Simulation summary

Al1 Co1 Mn2 in F-43m, Ag atom occupying a Mn lattice site (next to 4 Al and 4 Mn), with 12.5% silver by PBEsol+DMFT → largest long-lived d-shell local moment in the paramagnetic state 3.345 μB, largest equal-time local magnetic moment of any d shell 3.550 μB
Au1 Ni2 Sn2 in P3m1, neutral missing Au atom, simulation box of 30 atoms by HSE06 → electronic density of states near the Fermi level (within about 0.4 eV) 0.312 states/eV per atom
wurtzite LiBr, (10-10) facet, 7.2 Å thick layer by PBEsol → valence band maximum below the vacuum level 7.16 eV
Ag1 La2 Y1 in C2/m, neutral native Ag interstitial, simulation box of 32 atoms by vdW-DF → electronic density of states near the Fermi level (within about 0.4 eV) 1.173 states/eV per atom
CdZn2SSe2 in Cm by vdW-DF-C09 → average volume per atom 23.7 Å^3/atom
Ca1 Ga1 Ni2 in P6$_{3}$/mmc by LDA (remark: doubtful: it includes the strain energy of another functional's geometry) → heat of formation -0.36 eV/atom
Pd1 Pt2 Si4 in R-3m by r²SCAN → heat of formation -0.48 eV/atom
Ni2 Si2 Ti1 W1 in P2$_{1}$/m, (100) facet, 12.1 Å thick layer by PBEsol → surface formation energy 2.94 J m-2